r²SCAN predicts that KNa2POS3 [Cm] has a minimum first-shell distance around P of 1.531 Å and a longest P bond length in the first coordination shell of 1.531 Å. GGA-PBEsol gives Ta2ZnAl [Amm2] a transverse sound velocity v_t of the polycrystalline aggregate of 2.406 km/s and a Debye temperature (elastic) of 318.4 K.